Simulation summary

r2SCAN meta-GGA gives W in #223 (A15 structure, in tension along [100], other stresses relaxed) a separation of the neighboring tungsten atoms pulled apart most under tensile loading to 0% strain of 2.525 Å, a separation of the neighboring tungsten atoms pulled apart most under tensile loading to 1% strain of 2.551 Å, a separation of the neighboring tungsten atoms pulled apart most under tensile loading to 2.5% strain of 2.588 Å, a separation of the neighboring tungsten atoms pulled apart most under tensile loading to 5% strain of 2.652 Å, a separation of the neighboring tungsten atoms pulled apart most under tensile loading to 7.5% strain of 2.715 Å and a separation of the neighboring tungsten atoms pulled apart most under tensile loading to 10% strain of 2.778 Å.